La2PdCuGe2 [P-6m2] / LDA (remark: doubtful: it includes the strain energy of another functional's geometry) / formation energy: -0.78 eV/atom
orthorhombic AlAs$_{2}$Ga$_{2}$P [Imm2, orthorhombic] / LDA (remark: doubtful: it includes the strain energy of another functional's geometry) / formation energy: -0.39 eV/atom
monoclinic ordered MgMo$_{0.5}$W$_{0.5}$Se$_{4}$ [P2, monoclinic] / PET-OMAD-S (machine-learned potential) / formation energy: -0.44 eV/atom
triclinic LuS$_{4}$Sc$_{5}$Se$_{4}$ [P$\bar{1}$, triclinic] / PBEsol / formation energy: -1.90 eV/atom
rhombohedral BeS$_{3}$SeZn$_{3}$ [R3m, rhombohedral] / HSE06 / formation energy: -0.96 eV/atom
monoclinic Al$_{2}$As$_{3}$In [Cc, monoclinic] / optB86b-vdW (remark: doubtful: it includes the strain energy of another functional's geometry) / formation energy: -0.38 eV/atom
orthorhombic CoSiZr [Pnma, orthorhombic] / r2SCAN / formation energy: -0.82 eV/atom
cubic F$_{6}$HgKLiRb [F$\bar{4}$3m, cubic] / rev-vdW-DF2 (remark: doubtful: it includes the strain energy of another functional's geometry) / formation energy: -2.28 eV/atom
cubic CrV [Fd$\bar{3}$m, cubic] / HSE06 (remark: doubtful: it includes the strain energy of another functional's geometry) / formation energy: 0.48 eV/atom
Sn4Se3STe4 [Cm] / LDA (remark: doubtful: it includes the strain energy of another functional's geometry) / formation energy: -0.22 eV/atom
tetragonal RuSn$_{2}$ [I4/mcm, tetragonal] / PBEsol / formation energy: -0.19 eV/atom
rhombohedral BiLa$_{2}$S [R$\bar{3}$m, rhombohedral] / LDA (remark: doubtful: it includes the strain energy of another functional's geometry) / formation energy: -1.61 eV/atom
tetragonal Cu$_{5}$Ta [P4/mmm, tetragonal] / r2SCAN+D3(BJ)-ATM+SOC (remark: doubtful: it includes the strain energy of another functional's geometry) / formation energy: 0.07 eV/atom
rhombohedral Ag$_{2}$Al$_{7}$Ca$_{2}$La [R$\bar{3}$m, rhombohedral] / r2SCAN+rVV10 (remark: doubtful: it includes the strain energy of another functional's geometry) / formation energy: -0.39 eV/atom
SrLa2Al2Ge4 [Cm] / PBEsol / formation energy: -0.62 eV/atom
orthorhombic Co$_{21}$Ni$_{2}$Pt [Immm, orthorhombic] / PBEsol / formation energy: 0.01 eV/atom